Relaxed structures from a DFT study of interstitial O near the interface of SiO2 on Si0.5Ge0.5(001) strained to Si

They can include metastable forms and reference structures, such as a clean host or a free molecule. Learned potentials proposed many of the starting structures, and made any amorphous part.

A periodic cell (Ge44H6O70Si89), relaxed in r2SCAN:
209
Lattice="10.8886 0 0 0 10.8886 0 0.5626 0.159 30.5215" pbc="T T T"
O 2.845 8.139 0.124
O 8.359 2.654 0.243
Si 4.376 4.086 0.601
Si 1.672 7.059 0.561
Si 3.916 9.304 0.608
Si 1.293 1.23 0.704
Si 7.258 1.529 0.747
Si 7.472 7.327 0.739
Si 9.11 9.078 0.718
Si 9.425 3.77 0.834
Si 2.764 5.326 1.805
Ge 0.107 8.204 1.931
Ge 5.597 8.208 1.925
Ge 5.702 2.778 2.049
Si 8.284 5.479 1.989
Si 2.791 10.863 1.986
Si 8.244 10.793 2.09
Ge 0.075 2.612 2.176
Ge 4.193 6.67 3.215
Ge 4.197 1.366 3.352
Si 1.515 4.058 3.385
Ge 9.687 6.778 3.417
Si 1.457 9.522 3.389
Ge 9.577 1.237 3.539
Si 7.004 4.138 3.473
Si 6.846 9.542 3.475
Si 2.823 8.042 4.602
Si 2.877 2.749 4.786
Ge 0.137 5.364 4.834
Ge 5.542 5.426 4.821
Si 8.281 8.186 4.782
Si 8.283 2.728 4.86
Ge 0.116 10.787 4.898
Ge 5.475 10.862 4.876
Si 4.072 9.337 6.048
Ge 1.518 1.365 6.196
Si 4.178 4.092 6.237
Ge 1.532 6.791 6.189
Ge 6.957 6.829 6.227
Ge 6.905 1.378 6.264
Si 9.64 4.043 6.254
Si 9.58 9.485 6.261
Si 2.726 10.633 7.423
Si 2.856 5.435 7.636
Si 8.337 5.449 7.614
Ge 5.535 8.238 7.608
Ge 11.008 8.162 7.615
Si 8.27 10.875 7.645
Ge 0.154 2.733 7.66
Ge 5.674 2.913 7.66
O 4.043 0.345 8.137
Si 1.533 4.095 9.042
Ge 9.655 6.796 9.037
Si 1.458 9.509 9.029
Si 6.91 9.583 9.048
Ge 9.621 1.36 9.068
Si 7.055 4.183 9.079
Ge 4.198 6.824 9.052
Ge 4.495 1.641 9.287
Si 8.285 8.202 10.382
Si 2.865 8.25 10.435
Si 2.85 2.809 10.5
Si 8.335 2.792 10.489
Ge 11.05 5.419 10.456
Ge 5.611 5.455 10.478
Ge 11.018 10.855 10.471
Ge 5.69 0.065 10.598
Ge 1.576 6.811 11.846
Si 9.602 9.496 11.823
Ge 1.557 1.361 11.867
Si 4.24 4.111 11.895
Si 9.691 4.103 11.897
Ge 7.016 6.848 11.879
Si 4.183 9.62 11.858
Ge 7.034 1.455 11.993
Ge 10.976 8.13 13.208
Ge 5.599 8.286 13.206
Si 8.304 10.826 13.25
Ge 11.09 2.755 13.28
Si 8.356 5.444 13.295
Si 2.94 5.458 13.279
Si 2.878 10.913 13.339
Ge 5.583 2.827 13.405
Ge 9.667 1.281 14.569
Ge 4.295 6.894 14.645
Si 1.469 9.461 14.56
Si 1.62 4.104 14.662
Si 6.936 9.564 14.691
Ge 4.19 1.418 14.842
Si 7.041 4.181 14.765
Ge 9.663 6.799 14.771
Si 10.982 10.737 15.903
Si 8.392 2.686 15.994
Si 2.817 8.198 15.981
Ge 11.148 5.4 16.104
Ge 5.839 5.744 16.135
Si 8.288 8.255 16.096
Si 3.045 3.022 16.233
Ge 5.635 10.906 16.195
O 1.158 0.868 16.623
Si 10.113 3.615 17.265
Si 7.334 1.181 17.439
Si 4.257 4.628 17.367
Si 1.85 6.601 17.403
Si 3.997 9.62 17.379
Si 9.463 9.768 17.389
Si 0.844 2.005 17.737
O 2.324 2.688 17.729
Ge 6.976 7.196 17.792
O 3.092 5.66 17.92
O 8.434 10.945 17.928
H 3.099 10.568 18.095
O 5.043 3.992 18.644
H 9.711 4.005 18.629
O 6.823 2.012 18.748
O 1.133 7.226 18.724
O 10.01 8.97 18.718
Si 5.363 8.559 18.897
O 0.356 1.208 19.058
Si 6.345 3.415 19.399
O 7.578 4.479 19.428
O 9.625 6.417 19.482
Si 10.661 7.677 19.461
Si 8.042 6.031 19.663
O 5.961 9.853 19.739
O 4.777 7.53 20.044
Si 10.941 1.239 20.642
O 5.866 3.125 20.9
O 9.349 1.176 20.994
O 11.073 8.14 20.955
O 0.677 2.616 21.177
O 7.766 6.331 21.249
Si 5.657 10.415 21.233
O 4.667 0.799 21.286
O 0.721 10.784 21.272
O 3.271 2.977 21.509
Si 4.729 2.353 21.743
Si 4.582 7.673 21.651
O 1.605 4.978 21.894
Si 10.953 9.442 21.907
O 7.054 10.9 21.857
O 3.056 7.277 22.004
Si 8.611 0.254 22.119
Si 1.796 3.359 22.065
O 4.949 9.204 22.059
O 9.369 9.712 22.145
O 5.536 6.671 22.476
Si 7.033 6.108 22.684
Si 2.346 6.076 22.823
O 7.01 4.549 23.143
O 5.217 2.532 23.279
O 0.796 9.165 23.311
O 8.756 0.969 23.553
O 1.536 2.837 23.569
O 3.486 5.238 23.611
O 1.358 6.686 23.938
O 7.721 6.966 23.873
Si 6.221 3.501 24.108
H 1.996 3.242 24.312
Si 0.679 8.05 24.471
O 10.036 7.721 24.773
Si 8.099 1.198 25.003
O 7.217 2.556 24.958
Si 3.929 5.113 25.15
O 5.358 4.373 25.167
Si 8.594 7.203 25.213
O 7.196 10.788 25.415
O 2.762 4.191 25.809
O 4.032 6.57 25.826
O 1.374 8.591 25.806
O 9.326 1.413 26.031
O 8.718 5.792 26.015
O 7.971 8.352 26.179
O 5.449 8.813 26.197
Si 6.893 9.539 26.414
H 2.826 10.592 26.358
O 0.771 2.663 26.64
Si 4.554 7.653 26.913
Si 2.157 9.427 26.946
Si 10.171 2.217 27.14
Si 2.045 3.541 27.104
O 9.376 3.594 27.484
Si 8.975 5.169 27.489
O 3.274 8.403 27.567
O 3.129 2.591 27.828
O 5.29 4.136 27.899
O 6.93 10.149 27.921
O 5.423 6.819 28.007
O 1.627 4.747 28.084
O 1.106 9.943 28.066
O 5.395 1.421 28.19
O 10.19 6.019 28.177
O 7.609 5.326 28.332
O 10.37 1.18 28.375
Si 4.589 2.789 28.488
Si 6.022 5.426 28.583
Si 6.161 0.218 28.975
Si 0.583 5.519 29.042
Si 11.022 10.751 29.074
O 1.404 6.721 29.746
O 9.899 9.735 29.666
H 7.728 7.246 29.833
O 5.092 10.207 29.801
O 7.23 0.928 29.95
O 4.468 3.054 30.082
O 10.906 4.47 30.123
H 2.415 2.299 30.225
O 5.736 5.348 30.184
O 0.942 0.311 30.395

A periodic cell (Ge44H6O70Si89), relaxed in r2SCAN:
209
Lattice="10.8886 0 0 0 10.8886 0 0.5626 0.159 30.5215" pbc="T T T"
O 2.83 8.148 0.126
O 8.338 2.652 0.231
Si 4.374 4.132 0.621
Si 1.663 7.069 0.576
Si 3.908 9.303 0.613
Si 1.302 1.189 0.674
Si 7.469 7.328 0.735
Si 9.105 9.085 0.729
Si 7.252 1.525 0.757
Si 9.417 3.759 0.816
Si 2.771 5.376 1.85
Ge 0.106 8.215 1.95
Ge 5.587 8.201 1.918
Ge 5.689 2.78 2.044
Si 8.277 5.474 1.972
Si 2.798 10.864 1.999
Ge 0.069 2.569 2.119
Si 8.248 10.797 2.108
Si 1.509 4.001 3.322
Ge 4.169 6.751 3.296
Ge 4.2 1.369 3.369
Ge 9.68 6.766 3.403
Si 1.463 9.539 3.413
Ge 9.594 1.24 3.547
Si 6.99 4.144 3.463
Si 6.835 9.525 3.46
Ge 0.12 5.277 4.744
Si 2.834 8.16 4.734
Si 8.284 2.733 4.841
Si 2.866 2.759 4.786
Ge 5.52 5.421 4.819
Si 8.263 8.17 4.767
Ge 0.141 10.807 4.921
Ge 5.502 10.861 4.872
Ge 1.515 6.683 6.072
Ge 1.532 1.388 6.232
Ge 6.929 1.375 6.248
Si 9.624 4.032 6.242
Ge 6.932 6.811 6.214
Si 4.114 9.496 6.233
Si 9.548 9.512 6.221
Si 4.16 4.096 6.252
Ge 10.752 7.839 7.364
Si 8.196 5.322 7.595
Ge 5.561 8.218 7.64
Si 2.85 10.896 7.642
Ge 0.147 2.755 7.668
Ge 5.547 2.757 7.654
Si 2.835 5.462 7.65
Si 8.279 10.877 7.659
O 1.072 8.341 8.581
Ge 4.18 1.376 9.044
Ge 9.499 6.657 9.012
Ge 9.644 1.355 9.077
Si 6.932 4.05 9.068
Si 1.538 4.1 9.056
Ge 4.18 6.852 9.088
Si 6.939 9.558 9.059
Si 1.724 9.648 9.262
Ge 11.044 5.438 10.436
Si 8.303 8.182 10.385
Si 2.889 2.776 10.46
Si 8.327 2.779 10.481
Ge 5.598 5.436 10.469
Ge 5.581 10.927 10.47
Ge 11.048 10.894 10.523
Si 3.025 8.299 10.626
Ge 1.571 6.833 11.841
Si 9.619 9.489 11.815
Ge 1.588 1.399 11.899
Ge 6.95 1.432 11.896
Si 4.232 4.095 11.882
Si 9.702 4.102 11.885
Ge 7.027 6.824 11.874
Si 4.309 9.631 11.998
Ge 10.984 8.14 13.223
Si 8.25 10.816 13.184
Ge 11.097 2.772 13.294
Si 2.919 5.443 13.261
Si 8.37 5.433 13.293
Ge 5.687 8.257 13.286
Ge 5.581 2.819 13.387
Si 2.901 10.93 13.371
Ge 9.634 1.268 14.509
Ge 4.293 6.867 14.639
Si 1.484 9.466 14.572
Si 1.623 4.11 14.684
Si 6.991 9.564 14.735
Si 7.047 4.168 14.753
Ge 9.673 6.798 14.774
Ge 4.205 1.431 14.864
Si 10.965 10.748 15.877
Si 8.399 2.672 15.975
Si 2.828 8.186 15.981
Ge 11.154 5.41 16.118
Ge 5.842 5.724 16.135
Si 8.33 8.252 16.129
Ge 5.649 10.906 16.206
Si 3.048 3.024 16.253
O 1.116 0.923 16.568
Si 10.102 3.625 17.259
Si 7.348 1.182 17.443
Si 4.263 4.626 17.386
Si 1.859 6.604 17.417
Si 4.004 9.616 17.375
Si 9.489 9.779 17.409
Si 0.827 2.019 17.729
O 2.319 2.678 17.741
Ge 6.976 7.196 17.788
O 3.103 5.665 17.935
O 8.446 10.948 17.939
H 3.089 10.567 18.068
H 9.669 4.011 18.613
O 6.843 2.027 18.745
O 5.048 3.996 18.667
O 1.148 7.232 18.741
O 10.049 9.001 18.745
Si 5.368 8.563 18.9
O 11.234 1.19 19.036
Si 6.359 3.421 19.408
O 7.584 4.491 19.441
O 9.627 6.438 19.48
Si 10.675 7.687 19.474
Si 8.045 6.046 19.667
O 5.969 9.857 19.74
O 4.789 7.534 20.05
Si 10.951 1.236 20.625
O 5.891 3.118 20.909
O 9.363 1.188 20.997
O 11.081 8.134 20.975
O 0.706 2.613 21.14
Si 5.668 10.418 21.235
O 4.675 0.8 21.291
O 7.771 6.345 21.254
O 0.731 10.783 21.26
O 3.292 2.984 21.508
Si 4.746 2.353 21.747
Si 4.591 7.679 21.657
O 1.621 4.981 21.866
Si 10.96 9.449 21.908
O 7.065 10.91 21.854
Si 1.809 3.362 22.042
O 3.063 7.287 22.006
Si 8.621 0.267 22.12
O 4.963 9.209 22.064
O 9.377 9.725 22.146
O 5.542 6.677 22.487
Si 7.042 6.119 22.69
Si 2.344 6.08 22.807
O 7.018 4.559 23.152
O 5.229 2.534 23.285
O 0.797 9.179 23.317
O 1.529 2.847 23.545
O 8.759 0.981 23.556
O 3.479 5.25 23.612
O 1.327 6.681 23.902
O 7.735 6.979 23.874
Si 6.227 3.51 24.114
H 1.985 3.247 24.292
Si 0.681 8.049 24.462
O 10.04 7.744 24.801
Si 8.101 1.206 25.007
O 7.223 2.567 24.969
Si 3.925 5.12 25.149
O 5.355 4.38 25.168
Si 8.596 7.216 25.222
O 7.195 10.796 25.413
O 2.758 4.194 25.803
O 4.03 6.572 25.835
O 1.421 8.565 25.782
O 9.326 1.415 26.041
O 8.717 5.801 26.02
O 7.96 8.36 26.187
O 5.44 8.822 26.191
Si 6.883 9.55 26.412
H 2.817 10.596 26.375
O 0.77 2.668 26.648
Si 4.554 7.66 26.915
Si 2.155 9.415 26.939
Si 10.172 2.22 27.149
Si 2.043 3.552 27.102
O 9.379 3.599 27.49
Si 8.977 5.175 27.491
O 3.276 8.407 27.579
O 3.13 2.608 27.832
O 5.291 4.157 27.914
O 6.907 10.168 27.917
O 5.434 6.837 28.01
O 1.059 9.905 28.028
O 1.628 4.764 28.077
O 5.392 1.454 28.243
O 10.19 6.031 28.177
O 7.614 5.334 28.34
O 10.378 1.179 28.384
Si 4.577 2.822 28.514
Si 6.029 5.445 28.593
Si 6.149 0.223 28.989
Si 0.581 5.523 29.041
Si 11.015 10.728 29.059
O 9.882 9.737 29.674
O 1.395 6.717 29.767
H 7.728 7.272 29.824
O 5.074 10.209 29.803
O 7.231 0.893 29.977
O 4.419 3.124 30.1
O 10.896 4.459 30.104
H 2.427 2.252 30.194
O 5.749 5.378 30.197
O 0.985 0.245 30.363

A periodic cell (Ge44H6O70Si89), relaxed in r2SCAN:
209
Lattice="10.8886 0 0 0 10.8886 0 0.5626 0.159 30.5215" pbc="T T T"
O 2.88 8.217 0.104
O 8.412 2.702 0.227
Si 4.427 4.169 0.61
Si 1.719 7.13 0.55
Si 3.961 9.36 0.614
Si 1.342 1.263 0.693
Si 7.325 1.57 0.738
Si 9.169 9.117 0.736
Si 9.473 3.813 0.837
Si 7.523 7.369 0.754
Si 2.827 5.446 1.814
Ge 5.643 8.262 1.931
Si 2.834 0.017 1.995
Ge 5.761 2.826 2.022
Si 8.335 5.52 1.998
Ge 0.165 8.244 1.958
Si 8.325 10.849 2.094
Ge 0.132 2.655 2.164
Ge 4.253 1.426 3.326
Si 1.549 4.164 3.326
Ge 4.224 6.791 3.288
Ge 9.732 6.815 3.435
Si 1.512 9.574 3.42
Si 7.048 4.177 3.468
Si 6.923 9.587 3.458
Ge 9.662 1.276 3.558
Si 2.941 2.888 4.679
Si 2.888 8.191 4.733
Ge 5.579 0.047 4.834
Si 8.357 2.778 4.846
Ge 5.589 5.473 4.815
Si 8.336 8.231 4.797
Ge 0.19 5.41 4.851
Ge 0.197 10.831 4.945
Ge 1.62 1.532 6.074
Ge 7.003 1.41 6.241
Si 4.227 4.126 6.218
Ge 1.582 6.828 6.223
Ge 6.999 6.853 6.226
Si 4.209 9.527 6.163
Si 9.689 4.065 6.272
Si 9.649 9.501 6.293
Si 3.041 0.23 7.403
Ge 5.655 2.838 7.625
Si 2.876 5.421 7.642
Si 8.301 5.403 7.622
Ge 5.572 8.223 7.638
Ge 0.197 2.712 7.659
Ge 10.981 8.089 7.665
Si 8.299 10.863 7.653
O 1.906 10.523 8.396
Ge 4.289 1.441 8.983
Ge 9.663 1.312 9.08
Si 1.553 4.07 9.053
Si 7.004 4.112 9.07
Ge 9.611 6.718 9.064
Ge 4.192 6.81 9.067
Si 6.95 9.542 9.06
Si 1.252 9.336 9.287
Si 2.879 2.706 10.427
Si 8.263 8.137 10.417
Ge 5.538 10.882 10.44
Si 8.308 2.732 10.466
Ge 11.02 5.344 10.467
Ge 5.575 5.395 10.48
Si 2.828 8.141 10.523
Ge 10.864 10.767 10.64
Ge 1.537 1.31 11.845
Ge 6.897 1.386 11.879
Si 4.185 4.039 11.875
Si 9.646 4.037 11.899
Ge 1.503 6.723 11.899
Ge 6.97 6.785 11.891
Si 9.462 9.423 11.944
Si 4.146 9.564 11.863
Ge 5.558 8.234 13.215
Ge 11.056 2.692 13.269
Si 2.881 5.366 13.291
Si 8.321 5.39 13.302
Ge 10.92 8.077 13.253
Si 8.125 10.787 13.255
Si 2.84 10.867 13.337
Ge 5.542 2.776 13.378
Ge 9.577 1.223 14.517
Ge 4.24 6.829 14.634
Si 1.432 9.418 14.57
Si 1.559 4.037 14.684
Si 6.843 9.517 14.739
Ge 4.152 1.375 14.834
Si 6.998 4.124 14.758
Ge 9.61 6.742 14.799
Si 10.91 10.698 15.874
Si 8.354 2.635 15.987
Si 2.776 8.143 15.983
Ge 11.1 5.351 16.126
Ge 5.795 5.695 16.13
Si 8.239 8.216 16.106
Si 3.005 2.97 16.234
Ge 5.559 10.871 16.235
O 1.065 0.866 16.569
Si 10.059 3.571 17.28
Si 7.29 1.144 17.446
Si 4.216 4.581 17.369
Si 1.809 6.554 17.41
Si 3.923 9.575 17.403
Si 9.419 9.734 17.389
Si 0.796 1.969 17.727
O 2.291 2.617 17.727
Ge 6.921 7.164 17.792
O 3.051 5.611 17.926
O 8.388 10.906 17.933
H 2.989 10.495 18.11
O 5.006 3.952 18.647
H 9.637 3.952 18.64
O 1.103 7.193 18.732
O 9.986 8.947 18.716
O 6.805 1.993 18.755
Si 5.318 8.534 18.91
O 11.226 1.157 19.048
Si 6.315 3.392 19.404
O 7.538 4.467 19.438
O 9.589 6.396 19.474
Si 10.63 7.652 19.462
Si 8.005 6.019 19.663
O 5.926 9.83 19.744
O 4.755 7.503 20.064
Si 10.939 1.206 20.634
O 5.847 3.107 20.908
O 9.347 1.145 20.985
O 11.04 8.115 20.957
O 0.682 2.582 21.167
O 7.743 6.334 21.249
Si 5.65 10.389 21.246
O 4.668 0.777 21.317
O 0.723 10.755 21.265
O 3.265 2.948 21.549
Si 4.565 7.653 21.67
Si 4.728 2.332 21.769
O 1.595 4.952 21.901
Si 10.955 9.419 21.912
O 7.06 10.86 21.855
O 3.037 7.261 22.019
Si 8.612 0.24 22.125
Si 1.781 3.332 22.075
O 4.941 9.182 22.075
O 9.38 9.705 22.188
O 5.521 6.653 22.496
Si 7.025 6.105 22.69
Si 2.332 6.053 22.831
O 7.019 4.543 23.14
O 5.236 2.517 23.298
O 0.829 9.138 23.299
O 8.751 0.997 23.538
O 1.498 2.825 23.58
O 3.484 5.225 23.611
O 7.709 6.966 23.88
O 1.345 6.657 23.952
Si 6.235 3.502 24.116
H 1.957 3.233 24.322
Si 0.683 8.036 24.469
O 10.028 7.744 24.746
Si 8.129 1.223 25.003
O 7.238 2.575 24.977
Si 3.946 5.128 25.147
O 5.372 4.383 25.166
Si 8.597 7.215 25.208
O 7.239 10.808 25.417
O 2.781 4.219 25.821
O 4.067 6.595 25.804
O 1.367 8.574 25.812
O 9.371 1.449 26.013
O 8.749 5.807 26.011
O 7.981 8.361 26.183
O 5.468 8.853 26.184
H 2.826 10.587 26.299
Si 6.917 9.563 26.413
O 0.807 2.693 26.671
Si 4.58 7.683 26.891
Si 2.168 9.434 26.922
Si 10.2 2.243 27.144
Si 2.083 3.573 27.125
O 9.403 3.618 27.492
Si 9.016 5.197 27.488
O 3.295 8.423 27.545
O 3.179 2.627 27.838
O 5.336 4.187 27.905
O 6.953 10.182 27.917
O 5.462 6.864 27.988
O 1.682 4.783 28.107
O 1.139 9.973 28.052
O 5.456 1.488 28.228
O 10.239 6.047 28.162
O 7.655 5.377 28.337
O 10.385 1.194 28.372
Si 4.632 2.849 28.507
Si 6.068 5.481 28.579
Si 6.215 0.263 28.982
Si 0.63 5.568 29.045
Si 11.061 10.776 29.07
O 1.441 6.782 29.743
O 9.955 9.75 29.676
H 7.789 7.293 29.845
O 5.139 10.268 29.814
O 7.31 0.941 29.951
O 4.486 3.148 30.095
O 10.953 4.53 30.134
H 2.478 2.318 30.212
O 5.786 5.422 30.182
O 0.989 0.348 30.382

A periodic cell (Ge44H6O70Si89), relaxed in HSE06:
209
Lattice="10.8886 0 0 0 10.8886 0 0.5626 0.159 30.5215" pbc="T T T"
O 2.902 8.13 0.141
O 8.388 2.664 0.266
Si 4.426 4.088 0.595
Si 1.73 7.053 0.578
Si 3.967 9.297 0.624
Si 1.344 1.228 0.717
Si 9.198 9.079 0.725
Si 7.306 1.521 0.758
Si 7.554 7.327 0.752
Si 9.462 3.767 0.857
Si 2.817 5.319 1.807
Ge 5.662 8.195 1.92
Ge 5.738 2.767 2.05
Si 8.338 5.48 2.013
Ge 0.183 8.206 1.963
Si 2.83 10.849 2
Si 8.335 10.795 2.081
Ge 0.121 2.61 2.191
Ge 4.26 6.645 3.203
Ge 4.224 1.367 3.364
Si 1.558 4.069 3.394
Ge 9.751 6.776 3.428
Si 1.541 9.518 3.436
Si 6.942 9.528 3.441
Si 7.05 4.121 3.47
Ge 9.65 1.222 3.57
Si 2.94 8.033 4.607
Si 2.904 2.762 4.801
Ge 5.586 5.397 4.818
Si 8.349 8.183 4.783
Ge 5.599 10.879 4.814
Si 8.343 2.733 4.86
Ge 0.203 5.392 4.864
Ge 0.193 10.783 4.949
Si 4.372 9.251 5.985
Ge 1.495 1.463 6.247
Si 4.199 4.092 6.243
Ge 1.602 6.836 6.211
Ge 7.05 6.763 6.194
Ge 6.961 1.385 6.254
Si 9.662 4.072 6.255
Si 9.621 9.487 6.281
O 3.273 9.896 6.979
Si 2.872 5.434 7.647
Si 8.323 5.387 7.633
Ge 5.679 8.136 7.602
Si 8.294 10.871 7.649
Ge 5.574 2.774 7.661
Ge 11.006 2.79 7.701
Ge 0.168 8.197 7.654
Si 2.586 0.168 7.873
Ge 9.646 6.792 9.031
Ge 4.185 6.859 9.045
Si 6.938 9.561 9.043
Ge 4.152 1.441 9.086
Ge 9.591 1.38 9.092
Si 1.535 4.119 9.072
Si 6.955 4.118 9.066
Si 1.359 9.589 9.193
Si 8.279 8.192 10.399
Ge 5.526 10.903 10.445
Si 2.858 2.813 10.503
Si 8.262 2.786 10.49
Ge 11.015 5.415 10.47
Ge 5.562 5.453 10.472
Si 2.823 8.26 10.457
Ge 10.897 10.891 10.596
Ge 1.529 1.393 11.882
Ge 6.878 1.419 11.887
Si 4.195 4.126 11.906
Si 9.636 4.093 11.89
Ge 1.524 6.815 11.857
Ge 6.982 6.836 11.869
Si 9.508 9.491 11.89
Si 4.142 9.601 11.869
Ge 10.932 8.141 13.229
Ge 5.559 8.269 13.202
Si 8.151 10.826 13.224
Ge 11.035 2.762 13.284
Si 8.315 5.438 13.29
Si 2.882 5.457 13.284
Si 2.838 10.915 13.336
Ge 5.529 2.817 13.386
Ge 9.572 1.271 14.514
Ge 4.245 6.888 14.643
Si 1.434 9.471 14.57
Si 1.56 4.108 14.664
Si 6.996 4.17 14.746
Si 6.856 9.559 14.707
Ge 4.138 1.419 14.84
Ge 9.61 6.799 14.771
Si 10.905 10.744 15.869
Si 8.343 2.681 15.972
Si 2.777 8.199 15.984
Ge 11.096 5.407 16.101
Ge 5.795 5.734 16.123
Si 8.228 8.255 16.086
Si 2.985 3.022 16.223
Ge 5.567 10.906 16.21
O 1.051 0.899 16.589
Si 10.05 3.624 17.248
Si 7.287 1.184 17.425
Si 4.206 4.621 17.355
Si 1.807 6.598 17.393
Si 3.941 9.616 17.401
Si 9.406 9.769 17.366
Si 0.777 2.022 17.722
O 2.265 2.678 17.709
Ge 6.926 7.192 17.784
O 3.047 5.657 17.904
O 8.386 10.948 17.906
H 3.026 10.552 18.108
O 4.998 3.987 18.628
H 9.623 4.018 18.601
O 6.788 2.028 18.727
O 1.09 7.227 18.708
O 9.97 8.967 18.682
Si 5.325 8.559 18.908
O 11.2 1.235 19.054
Si 6.299 3.421 19.386
O 7.525 4.49 19.424
Si 10.62 7.685 19.438
O 9.584 6.428 19.469
Si 8.005 6.035 19.66
O 5.929 9.85 19.743
O 4.771 7.527 20.064
Si 10.921 1.253 20.639
O 5.821 3.125 20.883
O 11.041 8.159 20.923
O 9.335 1.188 21.005
O 0.664 2.62 21.184
O 7.752 6.324 21.248
Si 5.646 10.41 21.239
O 0.706 10.794 21.248
O 4.657 0.791 21.298
O 3.249 2.955 21.55
Si 4.585 7.673 21.669
Si 4.714 2.343 21.75
O 7.049 10.889 21.848
O 1.601 4.974 21.912
Si 10.943 9.453 21.883
O 3.063 7.267 22.015
Si 8.601 0.257 22.12
Si 1.774 3.355 22.084
O 4.944 9.204 22.071
O 9.366 9.723 22.145
O 5.55 6.688 22.5
Si 7.041 6.107 22.691
Si 2.345 6.074 22.832
O 7.003 4.548 23.146
O 5.232 2.519 23.274
O 0.805 9.167 23.273
O 8.742 0.964 23.555
O 1.492 2.845 23.585
O 3.482 5.239 23.622
O 1.359 6.699 23.938
O 7.756 6.946 23.876
Si 6.223 3.493 24.105
H 1.951 3.246 24.327
Si 0.694 8.074 24.452
O 10.053 7.762 24.769
Si 8.111 1.206 25.01
O 7.222 2.556 24.958
O 5.351 4.35 25.163
Si 3.937 5.111 25.154
Si 8.626 7.212 25.211
O 7.221 10.799 25.445
O 2.765 4.208 25.824
O 4.072 6.567 25.822
O 1.403 8.634 25.77
O 9.351 1.442 26.015
O 8.785 5.812 26.022
O 7.987 8.353 26.172
O 5.475 8.814 26.213
H 2.888 10.598 26.343
Si 6.917 9.54 26.427
O 0.805 2.66 26.666
Si 4.579 7.649 26.912
Si 2.195 9.442 26.92
Si 10.196 2.222 27.138
Si 2.078 3.541 27.122
O 9.411 3.603 27.485
Si 9.023 5.18 27.492
O 3.289 8.396 27.543
O 3.183 2.598 27.822
O 5.354 4.129 27.9
O 6.957 10.139 27.937
O 5.439 6.812 28.009
O 1.151 9.969 28.039
O 1.665 4.73 28.12
O 5.442 1.421 28.211
O 10.238 6.013 28.195
O 7.649 5.353 28.318
O 10.379 1.167 28.359
Si 4.639 2.793 28.487
Si 6.065 5.429 28.579
Si 6.203 0.216 28.992
Si 0.624 5.513 29.068
Si 11.071 10.76 29.059
O 9.983 9.721 29.672
O 1.447 6.71 29.776
H 7.828 7.224 29.848
O 5.134 10.216 29.825
O 7.278 0.913 29.966
O 4.506 3.07 30.075
O 10.939 4.475 30.15
O 5.788 5.347 30.18
H 2.512 2.3 30.273
O 0.996 0.346 30.364
